{"formula": "K2Cr2O7", "sg": "C2/c", "case": "W substituting for Cr, 1 in 8", "xc": "HSE06", "substitution energy E_sub [eV]": -2.5}